Calculated properties

We ran DFT-HSE06 on monoclinic O8 S2 Sn1 (C2/m, monoclinic) and found that its onset of strong absorption (10 per μm) is 5.968 eV, its reflectance at 589 nm is 6.299 %, its refractive index at 589 nm is 1.670, its extinction coefficient at 589 nm is 0.000, its refractive index at 193 nm is 1.889 and its extinction coefficient at 193 nm is 0.313.
We ran DFT-r2SCAN on a nanosheet of In2 S1 Sb2 Te5 and found that its ionization energy is 5.0 eV.
When C18H12N2S2 (P-1) (at 2 GPa) is calculated with r2SCAN+D3(BJ), the lattice constant a is 3.586 Å, the lattice constant b is 7.352 Å, the lattice constant c is 12.29 Å, the density is 1.674 g/cm³, the mean distance to the nearest neighbour is 1.180 Å and the shortest distance from S to its first shell of neighbours is 1.661 Å.
We ran DFT-HSE06 on monoclinic Mn1 Se5 V1 (P2_1/m, monoclinic) and found that its theoretical band gap is 0.0 eV.
We ran MACE-MPA-0 (machine-learned potential) on tetragonal As2 Ga3 Li1 Se2 (P-4m2, tetragonal) and found that its volume is 24 Å³/atom.
We ran DFT (LDA) on tetragonal Cu2 In1 Mn1 Se4 (I-42m, tetragonal) and found that its density of states within about 0.2 eV of the Fermi level is 0.314 states/eV per atom, its spin polarisation near the Fermi level is 98.60 % and its largest spin moment on one atom is 3.867 μB.
When PtRh3Al4 (Im-3m) is calculated with DFT-PBEsol (remark: doubtful: the cell is unstable against strain in DFT), the elastic constant C11 is 169.5 GPa, the elastic constant C12 is 229.6 GPa and the elastic constant C44 is 113.1 GPa.
We ran DFT-r2SCAN on orthorhombic ZnSnN2 (Pna21) and found that its volume is 14 Å³/atom.